Calculations on CsSrInI₆ [P312, #149] with r²SCAN yield a mean electronic relative permittivity of 3.145 and a long-wavelength refractive index (mean over directions) of 1.773.
With PBEsol, we obtain for La6As2SbP3 [C2/m] a density of states within about 0.4 eV of the Fermi level of 0.214 states/eV per atom, a shear modulus (Hill average) of 41.11 GPa, a Young's modulus (Hill average) of 103.4 GPa, a highest zone-centre vibration of the computed cell of 236.8 cm⁻¹, a Poisson's ratio (Hill average) of 0.258 and a longitudinal speed of sound in a polycrystal of 4.645 km/s.
With PBEsol, we obtain for ZnHfSiO₅ [C2/c, #15] a lowest optical phonon at the zone centre (negative if imaginary) of -116.8 cm⁻¹, a mean electronic relative permittivity of 3.587 and a long-wavelength refractive index (mean over directions) of 1.894.
With PBEsol, we obtain for Ti₂Cr [Cmcm, #63] (-1% biaxial strain in the (001) plane) a lowest optical phonon at the zone centre (negative if imaginary) of 114.5 cm⁻¹.
Calculations on AlYSn₂ [I4/mmm, #139] with r²SCAN yield a lowest optical phonon at the zone centre (negative if imaginary) of 45.77 cm⁻¹, a resistivity from phonons at 300 K (in the basal plane) of 17.40 μΩ cm, a resistivity from phonons at 300 K (along c) of 26.60 μΩ cm, an electron-phonon coupling constant λ of 0.593 and an electrons' mean free path at 300 K of 7.939 nm.
Calculations on InGaPAs [Pm, #6] with r²SCAN yield a volume of 24 Å³/atom.
Calculations on Sc₂BiAsO₆ [R3m, #160] with r²SCAN yield a density of 5.307 g/cm³, a mean distance to the nearest neighbour of 1.942 Å, a lattice constant a of 5.810 Å, a lattice constant c of 15.09 Å and a mean distance from the Bi site to its 3 nearest neighbours of 2.128 Å.
With Stillinger-Weber (force field), we obtain for Cd₃Zn₂Se₄Te [Imm2, #44] a volume of 27 Å³/atom.
Calculations on ZrTiZnIn [P4mm, #99] with TPSS yield a density of states within about 0.2 eV of the Fermi level of 0.934 states/eV per atom and a mean Fermi velocity of 2.529 10⁵ m/s.
Calculations on VAl [Cmmm, #65] with r²SCAN yield a density of 4.613 g/cm³, a mean distance to the nearest neighbour of 2.641 Å, a lattice constant a of 3.557 Å, a lattice constant b of 3.906 Å, a lattice constant c of 4.038 Å and a mean distance from the Al site to its 8 nearest neighbours of 2.666 Å.
Calculations on Mg₂BeZnS₄ [R3m, #160] with PET-OMat-S (machine-learned potential) yield a bulk modulus of 64 GPa.
With rVV10, we obtain for Pt3TeO2Se3 [Cm] a computed band gap of 0.2 eV.